compound; space group; functional; remark; result
MnCu2NaCl6; C2/c; r²SCAN+U; -; magnetic moment per atom 0.40 μ_B/atom
Ni2CoCl6; C2/m; r²SCAN+U+rVV10; -; "magnitude of e²qQ/h at the Co site 94.9 MHz; highest ν_NQR(Co) 20.2 MHz"
Mn12Sc2Si7; P-6; r²SCAN; metallic, and in good metals electrons carry most of the heat; "Pugh's ratio B/G 1.30; longitudinal sound velocity v_L 5.78 km/s; transverse speed of sound 3.56 km/s; average sound velocity 3.93 km/s; Θ_D 485 K; minimum lattice thermal conductivity κ_min 1.2 W/m·K"
AlGaCu2Y; P4/nmm; r²SCAN; -; "dip position in the reflection spectrum 530 nm; dip reflectance 40 %"